## hydrogen-free silicon oxycarbide glass with 9 atomic percent carbon (simulated as Si42C10O64), reaction Si-O + CH3OH → Si-OCH3 + H-O of one molecule with one Si-O bond, at one 1.68 Å bond picked for a low product, with the attacked Si bonded to 3 O and 1 C, and the leaving O to 2 Si at an angle of 125° to the bond, in the product
r²SCAN+rVV10 results
remark: the glass is a bond-switching model
Bader charge on Si at the site of attack: 3.14 e
Bader charge on the leaving O atom: -1.49 e
Bader charge of the oxygen from the molecule: -1.40 e
Bader charge on the transferred H atom: 0.67 e

## a-Si:H supercell of composition H12Si108 (hydrogen atomic fraction 10%), reaction Si-H + HBr → Si-Br + H2 of one molecule with one Si-H bond, at one 1.5 Å bond picked as typical, with the attacked Si bonded to H at 1.50, Si at 2.33, Si at 2.35 and Si at 2.48 Å, and the leaving H to 1 Si, in the product
r²SCAN+rVV10 results
remark: a learned potential made the glass
Bader charge on Si at the site of attack: 0.31 e
Bader charge of the bromine from the molecule: -0.65 e

## amorphous phase of HfSiO4, reaction Si-O + H2S → Si-SH + H-O of one molecule with one Si-O bond, at one 1.63 Å bond picked for a low transition state, with the attacked Si bonded to 4 O, and the leaving O to 1 Si and 1 Hf at an angle of 121° to the bond, before the molecule comes
r²SCAN+rVV10 results
remark: a learned potential made the glass
Bader charge on Si at the site of attack: 3.24 e
Bader charge on the leaving O atom: -1.44 e

## SiOCN (amorphous, 11 at% H, model formula Si40O40N18C10H14), reaction Si-N + HBr → Si-Br + H-N of one molecule with one Si-N bond, FS, typical bond of 1.73 Å, Si bonded to 3 O and 1 N, leaving N to 3 Si at 115° and 122° to it
r²SCAN+rVV10 results
remark: the glass is a bond-switching model
Bader charge on Si at the site of attack: 3.10 e
Bader charge on the leaving N atom: -2.03 e
Bader charge of the bromine from the molecule: -0.67 e
Bader charge on the transferred H atom: 0.48 e

## amorphous phase of Hf2Si2O5N2, reaction Si-O + H2 → Si-H + H-O of one molecule with one Si-O bond, at one 1.64 Å bond picked for a low transition state, with the attacked Si bonded to 3 O and 1 N, and the leaving O to 1 Si and 2 Hf at angles of 90° and 138° to the bond, with the molecule beside it, before it reacts
r²SCAN+rVV10 results
remark: a learned potential made the glass
Bader charge on Si at the site of attack: 3.18 e
Bader charge on the leaving O atom: -1.52 e
net Bader charge on the reacting molecule's attacking H: 0.00 e
Bader charge on the transferred H atom: 0.00 e

## silicon-rich hydrogenated amorphous silicon nitride (SiN:H) with 13% H (modelled as Si52N56H16), reaction Si-N + HCl → Si-Cl + H-N of one molecule with one Si-N bond, at one 1.75 Å bond picked as typical, with the attacked Si bonded to 1 H and 3 N, and the leaving N to 3 Si at angles of 108° and 133° to the bond, before the molecule comes
r²SCAN+rVV10 results
remark: the glass is a bond-switching model
Bader charge on Si at the site of attack: 2.99 e
Bader charge on the leaving N atom: -2.30 e

## B/P co-doped amorphous silica (3 B and 2 P per 14 Si, Si28B6P4O75 supercell), reaction Si-O + HCl → Si-Cl + H-O of one molecule with one Si-O bond, one typical site, d(Si–O) = 1.61 Å, ∠Si–O–Si = 147°, attacked Si coordination 4 O, leaving O coordination 2 Si, molecule not yet present
r²SCAN+rVV10 results
remark: the glass is a bond-switching model
Bader charge on Si at the site of attack: 3.27 e
Bader charge on the leaving O atom: -1.64 e

## amorphous phase of Si4O5N2, reaction Si-N + HBr → Si-Br + H-N of one molecule with one Si-N bond, at one 1.75 Å bond picked for a low product, with the attacked Si bonded to 2 O and 2 N, and the leaving N to 3 Si at angles of 88° and 137° to the bond, before the molecule comes
r²SCAN+rVV10 results
remark: a learned potential made the glass
Bader charge on Si at the site of attack: 3.18 e
Bader charge on the leaving N atom: -2.32 e